Calculated properties

| compound | space group | case | method | remark | isotropic HFCC of ⁸⁹Y [MHz] | A_dip(⁸⁹Y) (A∥ = A_iso + 2A_dip) [MHz] |
|---|---|---|---|---|---|---|
| cubic Y2O3 | Ia-3, #206 | Ge incorporated on the Y sublattice, charge 0, spin 1/2, on the Y site with 6 O at a mean 2.28 Å, about C3 symmetry, nucleus: Y with 6 O at 2.26 to 2.31 Å, 5.17 Å from the atom with the most spin, mean of 3 alike | DFT-HSE06 | this charge is never the stable one; the isotropic part lacks core polarization | -0.52 | -0.03 |